First-principles data

| crystal | space group | theory | result |
|---|---|---|---|
| Pt₅Co | Amm2 | r²SCAN | bandgap calculated with spin–orbit coupling (SOC) 0.00 eV |
| CoTeBr | R3m | HSE06 | computed band gap 1.5 eV |
| HoSmO₂Se | P2₁/m | r²SCAN | closest Ho–O contact distance 2.19 Å; closest Sm–O contact distance 2.27 Å; closest Ho–Se contact distance 2.95 Å |
| Y3IrGa3Si2 | P-62m | r²SCAN | average QTAIM charge of Y 1.61 e; average QTAIM charge of Ir -1.75 e; average QTAIM charge of Ga 0.01 e; average QTAIM charge of Si -1.57 e |